Simulation summary

compound, space group, system, method, remark, result
Q³ α-cristobalite SiO2(101) surface (4.9 SiOH nm⁻²), -, "band of the bend of OH bonded to Al (mixed with the motion of the slab's own bonds; the lower in wavenumber of 2 such; one mode per cell) at the reacting site before the step Al-O-H* + Hf(NMe2)4 → Al-O-Hf(NMe2)3* + HNMe2 (earlier: AlMe3 monomer binds at O-H and loses Me as CH4, then H2O replaces the grafted group's Me with OH, releasing CH4 (twice)), computational cell 1.6 nm² in area", PBEsol, "not checked against measurements; less sure, as it couples to atoms that were held", "integrated IR absorption intensity per cell, polarised along the surface normal 1.6 km/mol"
monoclinic hafnium oxide, P21/c, "In(Hf)-H(i) associate, charge +1, spin 1/2, about C1 symmetry, nucleus: O with 3 Hf at 2.17 to 2.27 Å and 1 In at 2.19 Å, 2.61 Å from the atom with the most spin", HSE06, -, ¹⁷O A-tensor eigenvalue of smallest magnitude 2.15 MHz; ¹⁷O principal hyperfine coupling constant (middle by magnitude) 2.53 MHz; ¹⁷O A-tensor eigenvalue of largest magnitude -10.3 MHz; core-polarization contribution to the ¹⁷O isotropic hyperfine coupling constant 3.44 MHz